Simulation summary

* NiSi3P4 (I-42m), (102) surface, no spin: r2SCAN work function φ 4.83 eV
* EuMg2Ag (Cmcm), (112) surface: r2SCAN work function φ 3.41 eV
* (120)-oriented tetragonal SnHf3 surface (#86): r²SCAN+rVV10 work function φ 3.77 eV
* (001)-oriented orthorhombic Al2Ba5Si2 surface (#71): r2SCAN work function φ 2.26 eV
* (170)-oriented orthorhombic In2IrSr surface (#63): r2SCAN work function φ 3.03 eV
* Fe5Ni3 (Cmmm), (221) surface: r2SCAN work function φ 4.79 eV
* (11-20)-oriented trigonal FeMnGe surface (#164): r2SCAN work function φ 4.50 eV
* ZrOsSi (Pnma), (112) surface: r2SCAN work function φ 4.27 eV
* Ti3Mn2Rh (P4/mmm), (110) surface: r2SCAN work function φ 4.39 eV
* (011)-oriented orthorhombic CuPSe surface (#62): r2SCAN work function φ 5.31 eV
* (10-13)-oriented hexagonal ordered Hf0.5Ti0.5B2 surface (#191): r2SCAN work function φ 4.18 eV
* (11-23)-oriented rhombohedral K2Si surface (#166): r²SCAN+rVV10 work function φ 2.24 eV
* Hf3Nb2Ga3 (P63/mcm), (10-12) surface: r2SCAN work function φ 4.25 eV
* (001)-oriented orthorhombic TaThC2 surface (#62): r2SCAN work function φ 3.88 eV
* (211)-oriented cubic GaHfPd2 surface (#225): r2SCAN work function φ 4.04 eV
* ZrPd6Bi (P4/mmm), (113) surface: r2SCAN work function φ 4.51 eV
* (101)-oriented orthorhombic ZnNiSc surface (#62), non-spin-polarized: r2SCAN work function φ 3.53 eV
* (100)-oriented tetragonal Al3CuSm surface (#107): r2SCAN work function φ 4.17 eV
* CaCr4C4 (I4/m), (310) surface: r²SCAN+rVV10 work function φ 4.11 eV
* (100)-oriented monoclinic In3Co6Fe surface (#11): r2SCAN work function φ 3.98 eV
* La6Ir2Cu (P-31m), (0001) surface: r2SCAN work function φ 3.07 eV
* (0001)-oriented trigonal V2C surface (#164): r²SCAN+rVV10 work function φ 4.87 eV
* (041)-oriented orthorhombic ZnPdMg surface (#63): r2SCAN work function φ 3.95 eV
* (0001)-oriented hexagonal Zr2CBi surface (#194): r2SCAN work function φ 4.70 eV